First-principles data

compound	symmetry	functional	bulk elastic modulus [GPa]
Ni3Pt2Sn4	P3m1	DFT (r2SCAN)	140